Crystal, Space group, Functional, Energy of mixing from Sb4SeTe5 and Bi4SeTe5 in the P2/m structure [meV/atom]
monoclinic BiSb₃SeTe₅, Pm, HSE06+D3, 3.081